- W$_2$Ni$_3$IrCo$_2$ in Pm: r2SCAN bulk modulus 297 GPa
- SrCaF2 in R-3m: HSE06 bulk modulus 43 GPa